DFT results

| Formula | Case | Theory | Remark | ²⁷Al isotropic hyperfine coupling constant [MHz] | ²⁷Al anisotropic hyperfine constant b (A∥ = a + 2b) [MHz] |
|---|---|---|---|---|---|
| AlN (aluminium nitride) | Hᵢ–Mg_{Al} center, charge -1, spin 1/2, about Cs symmetry, nucleus: Al with 4 N at 1.87 to 1.92 Å and 1 H at 1.97 Å, 1.97 Å from the atom with the most spin, mean of 2 alike | HSE06 | this charge is never the stable one; the isotropic part lacks core polarization | -13.6 | 1.40 |
| α-aluminum(III) oxide | Pd_{Al}, charge -2, spin 1/2, about C1 symmetry, nucleus: Al with 6 O at 1.82 to 2.07 Å, 2.8 Å from the atom with the most spin | PBEsol on HSE06 geometries | the isotropic part lacks core polarization | -3.58 | 0.75 |